At the HSE06 on r²SCAN geometries level, interstitial Li at the core of the 30° Shockley partial dislocation with Ga core atoms in gallium phosphide in F-43m (Burgers vector 1/6⟨112⟩, line along ⟨110⟩, glide plane (111), core structure: glide set, with its core atoms paired along the line, one defect per 15.4 Å of line) (remark: not checked against measurements) shows an equilibrium charge state q at the dislocation core for EF = E_VBM + Eg/2 of 1 e and a stable q (bulk site, EF − EV = Eg/2) of 1 e.